{"compound": "W3MoGeSi7", "space_group": "I4mm", "system": "neutral antisite Ge on the W sublattice (Ge_W) (next to 2 Ge and 8 Si), 24-atom supercell, referenced to the pure elements", "method": "DFT (PBE)", "defect formation energy [eV]": 4.93}
{"compound": "Ga3AlO6", "space_group": "Cm", "system": "neutral O vacancy (site 5 of 6), 30-atom cell, from the pure elements", "method": "optB88-vdW", "remark": "doubtful: it includes the strain energy of another functional's geometry", "defect formation energy [eV]": 5.74}
{"compound": "MgAl2S2Se2", "space_group": "I41md", "system": "neutral missing Al atom (v_Al), 28-atom supercell, referenced to the pure elements", "method": "RPBE", "remark": "doubtful: it includes the strain energy of another functional's geometry", "defect formation energy [eV]": 4.98}
{"compound": "Ba2Ta2O7", "space_group": "Imma", "system": "neutral missing Ba atom (v_Ba) (4-fold site), 44-atom supercell, referenced to the pure elements", "method": "WC", "remark": "doubtful: it includes the strain energy of another functional's geometry", "defect formation energy [eV]": 8.72}
{"compound": "MoNbS2Se2", "space_group": "P-6m2", "system": "neutral missing Se atom (v_Se), 24-atom supercell, referenced to the pure elements", "method": "PET-OMAD-S (machine-learned potential)", "remark": "doubtful: it includes the strain energy of another functional's geometry", "defect formation energy [eV]": 2.40}
{"compound": "Y6InAlN8", "space_group": "C2/m", "system": "neutral missing Y atom (v_Y) (site 3 of 3), 32-atom supercell, referenced to the pure elements", "method": "PET-OMat-S (machine-learned potential)", "defect formation energy [eV]": 7.89}
{"compound": "KPb2", "space_group": "Fd-3m", "system": "neutral Pb vacancy, 24-atom cell, K-rich", "method": "SCAN", "remark": "doubtful: it includes the strain energy of another functional's geometry", "defect formation energy [eV]": 0.52}
{"compound": "ordered CdSe0.75S0.25", "space_group": "P-43m", "system": "neutral missing Se atom (v_Se), 32-atom supercell, referenced to the pure elements", "method": "r2SCAN meta-GGA", "remark": "doubtful: it includes the strain energy of another functional's geometry", "defect formation energy [eV]": 3.26}
{"compound": "Mg2CdZnO4", "space_group": "P4/mmm", "system": "neutral missing O atom (v_O) (next to 4 Mg and 2 Zn), 32-atom supercell, referenced to the pure elements", "method": "PBE+D4", "defect formation energy [eV]": 5.45}
{"compound": "ferroelectric LiTaO3", "system": "neutral antisite Li on the Ta sublattice (Li_Ta), 40-atom supercell, referenced to the pure elements", "method": "rev-vdW-DF2", "remark": "doubtful: it includes the strain energy of another functional's geometry", "defect formation energy [eV]": 13.91}
{"compound": "Ga5AlPAs5", "space_group": "Pm", "system": "neutral missing As atom (v_As) (site 5 of 5), 24-atom supercell, referenced to the pure elements", "method": "r2SCAN meta-GGA", "remark": "doubtful: it includes the strain energy of another functional's geometry", "defect formation energy [eV]": 3.77}
{"compound": "TiRh3", "space_group": "Pm-3m", "system": "neutral missing Rh atom (v_Rh), Ti-rich case, periodic cell with 32 atoms", "method": "r2SCAN meta-GGA", "defect formation energy [eV]": 1.81}
{"compound": "B2 CoAl", "system": "neutral missing Al atom (v_Al), Al-rich case, periodic cell with 32 atoms", "method": "DFT (PBE)", "remark": "doubtful: it includes the strain energy of another functional's geometry", "defect formation energy [eV]": 3.01}
{"compound": "cubic CdF2", "system": "neutral missing Cd atom (v_Cd), F-rich case, periodic cell with 24 atoms", "method": "DFT (PBE)", "defect formation energy [eV]": 1.41}
{"compound": "CuIn5O8", "space_group": "F-43m", "system": "neutral missing In atom (v_In) (6-fold site), 28-atom supercell, referenced to the pure elements", "method": "RPBE", "defect formation energy [eV]": 5.07}
{"compound": "LaIrSi3", "space_group": "I4mm", "system": "neutral Si vacancy (4-fold site), 25-atom cell, from the pure elements", "method": "PET-OMat-S (machine-learned potential)", "defect formation energy [eV]": 2.07}
{"compound": "Hf2Ta3C5", "space_group": "Immm", "system": "neutral antisite Ta on the Hf sublattice (Ta_Hf), 30-atom supercell, referenced to the pure elements", "method": "PET-MAD-S 1.6 (machine-learned potential)", "defect formation energy [eV]": 0.87}
{"compound": "In2NAs", "space_group": "R3m", "system": "neutral As self-interstitial (As_i), 28-atom supercell, referenced to the pure elements", "method": "DFT (PBE)", "defect formation energy [eV]": 1.16}
{"compound": "SnP3", "space_group": "R-3m", "system": "neutral missing Sn atom (v_Sn), Sn-rich case, periodic cell with 32 atoms", "method": "PET-OMat-S (machine-learned potential)", "defect formation energy [eV]": 1.11}
{"compound": "HfSn2Se6", "space_group": "C2/m", "system": "neutral Cu interstitial, 27-atom cell, from the pure elements", "method": "DFT-LDA", "remark": "doubtful: it includes the strain energy of another functional's geometry", "defect formation energy [eV]": -0.37}
{"compound": "Hf3Cu4Ge2", "space_group": "P-62m", "system": "neutral missing Hf atom (v_Hf), 27-atom supercell, referenced to the pure elements", "method": "LAK", "remark": "doubtful: it includes the strain energy of another functional's geometry", "defect formation energy [eV]": 2.15}
{"compound": "In3GaSe2S2", "space_group": "P3m1", "system": "neutral In vacancy (site 2 of 3), under +1.5% of biaxial strain in the (0001) plane, 32-atom cell, from the pure elements", "method": "PBE+D3(BJ)", "defect formation energy [eV]": 2.56}
{"compound": "InCuGa2O4", "space_group": "P-6m2", "system": "neutral O vacancy (next to 3 Ga and 1 In), 32-atom cell, from the pure elements", "method": "DFT (PBEsol)", "defect formation energy [eV]": 4.46}
{"compound": "Zr4Al2CN", "space_group": "P-3m1", "system": "neutral antisite Zr on the Al sublattice (Zr_Al), 32-atom supercell, referenced to the pure elements", "method": "DFT (PBE)", "remark": "doubtful: it includes the strain energy of another functional's geometry", "defect formation energy [eV]": 1.24}